First-principles data

| crystal | symmetry | case | method | remark | density of states within about 0.4 eV of the Fermi energy [states/eV per atom] |
|---|---|---|---|---|---|
| tetragonal Ba2 Bi4 Ca1 Pd3 | P$\bar{4}$m2, #115 | - | r2SCAN | - | 0.454 |
| Sc4ZrPd5 | P4/mmm | Mg substituting for Sc (site 2 of 2), 25% Mg | HSE12 | doubtful: it relaxed to a cell whose proportions differ from the given one's by over 8% | 0.462 |
| monoclinic La3 Pt8 Y1 | Cm, #8 | - | HISS | doubtful: the average over energy may be far from the value at the Fermi level itself, and can even change the other way | 0.335 |
| tetragonal Ni1 Ru1 Y2 | P4/mmm, #123 | Ca on the Y site, 1/16 substitution | r2SCAN+rVV10+SOC | - | 0.426 |